Simulation summary

| crystal | symmetry | case | method | remark | result | experimental value |
|---|---|---|---|---|---|---|
| monoclinic Co2 Ge2 La2 N1 | C2/m, No. 12 | - | SevenNet-0 (machine-learned potential) | - | VRH shear modulus G 24.71 GPa; Young's modulus (Voigt–Reuss–Hill average) 67.06 GPa; ν_VRH 0.357; longitudinal sound speed in the polycrystalline material 3.932 km s⁻¹; transverse wave speed cT in a polycrystalline solid 1.854 km s⁻¹; θD from elastic constants 235.7 K | - |
| WO3 | P-421m | - | HSE06 | - | theoretical max. energy gap near EF 2.510 eV; theoretical electronic gap between occupied and empty levels 2.510 eV | WO3 (P21/c): band gap 2.75 eV (crystalline) |
| tetragonal Ce1 S2 | P4/nmm, No. 129 | I(S) center (8-fold site), 1 in every 16 substituted | r2SCAN | doubtful: the cells may be in different spin or electronic states, so their differences needn't come from the stated change | total magnetic moment per cell 7.353 μB | - |
| CsBF4 | Pnma | - | HSE06 | - | theoretical smallest valence-to-conduction band gap at the same k-point 9.815 eV | - |
| Ba2GaSe | Cmcm | (001) surface, 9.0 Å film | r2SCAN | - | vacuum work function 2.10 eV | - |
| monoclinic Al4 Cu4 Mo3 | Cm, No. 8 | Co(Cu) center (site 4 of 4), 1 in every 12 substituted | r2SCAN+rVV10 | - | density of states within about 0.4 eV of the Fermi energy 0.507 states/eV per atom | - |
| rhombohedral Cu1 Fe1 O3 | R-3, No. 148 | Cu(Fe) (q = 0) center, 40 atoms per supercell | PBEsol | not the ground state; doubtful: the moment doesn't fit the electron count, so bands are partly filled on this k-mesh | theoretical electronic gap between occupied and empty levels 0.000 eV | - |
| Pd5Au2Zn2 | C2/m | - | SG4 | - | density of states within about 0.2 eV of the Fermi energy 0.462 states/eV per atom | - |
| monoclinic Al2 Ga5 N8 Sc1 | Cm, No. 8 | V(N) (q = 0) center (site 1 of 8), 32-site supercell, all Δμ = 0 relative to the elemental phases | PBEsol | - | formation energy 4.42 eV | - |
| rhombohedral Cl3 Co1 | R-3, No. 148 | - | r2SCAN+rVV10 | - | theoretical smallest valence-to-conduction band gap at the same k-point 1.724 eV | - |
| Sc2MnCo2Al | C2/m | - | AM05 | - | density of states within about 0.4 eV of the Fermi energy 1.047 states/eV per atom; spin polarization near the Fermi level -12.85 %; largest on-site spin moment 1.943 μB | - |
| antifluorite Mg2Ge | Fm-3m | P substituting for Mg, 1 in 16 | PBEsol | - | theoretical electronic gap between occupied and empty levels 0.000 eV | - |
| TaRhAl2 | P4/mmm | (110) surface, 4.1 Å film | HSEsol | doubtful | density of states within about 0.2 eV of the Fermi energy 0.531 states/eV per atom | - |
| monoclinic Sn2 Ti5 | C2/m, No. 12 | Sc(Ti) center (site 1 of 3), 1 in every 20 substituted | r2SCAN | - | energy of substitution 0.03 eV | - |
| monoclinic Ge1 Na2 S3 | P2_1/c, No. 14 | Te(S) center (5-fold site), 1 in every 12 substituted | PBEsol+D3(BJ) | doubtful: it includes the strain energy of another functional's geometry | energy of substitution 1.16 eV | - |
| monoclinic Ag1 Cr1 Se3 Sr1 | P2_1/m, No. 11 | Pt(Ag) center, 1 in every 4 substituted | r2SCAN+rVV10 | - | total magnetic moment per cell 11 μB; largest on-site spin moment 3.083 μB | - |